First-principles data

Within r2SCAN molecular dynamics, one impact of a neutral 25 eV H atom on F/Si(100) at a coverage of 13.5 atoms/nm² (starting from the clean p(2×2) buckled-dimer surface) (incident along the normal, aimed at a point 0.1 Å from the highest Si atom, on a line that passes 1.30 Å from F 0.8 Å above the top and 1.50 Å from F 0.6 Å above the top, slab at 0 K) (remark: not checked against measurements; the pseudopotentials make the closest collision's repulsion too low; one trajectory, not a mean) is found to have an E_kin(reflected H) of 21.88 eV, a kinetic energy of reflected hydrogen normalised to its impact energy (E/E0) of 87.5 %, an off-normal exit angle of the reflected H projectile of 11 deg and an angle between the incident and final velocities of the scattered H of 169 deg.
One impact of a neutral 25 eV H atom on rearranged form of amorphous SiO2 with F (incident along the normal, on a line that passes 0.56 Å from F 1.4 Å below the top and 0.92 Å from Si 2.3 Å below the top, slab at 0 K) was studied in r2SCAN molecular dynamics (remark: not checked against measurements; one trajectory, not a mean; a learned potential made the glass), where its E_kin(reflected H) equals 10.77 eV, its kinetic energy of reflected hydrogen normalised to its impact energy (E/E0) equals 43.1 %, its off-normal exit angle of the reflected H projectile equals 53 deg and its angle between the incident and final velocities of the scattered H equals 127 deg.